- adjacent Nb_Mo–C_S complex in free-standing monolayer 2H-MoS₂: HSE06 (remark: such sites, shapes and spins missed their lab check) QB(Nb) at q = -1 1.74 e, nearest-neighbour C–Mo distance in charge state -1 2.00 Å, QB(C) at q = -1 -0.93 e, M_tot (spin only, q = -2) 1 μB, nearest-neighbour Nb–C distance in charge state -2 2.09 Å, QB(Nb) at q = -2 1.74 e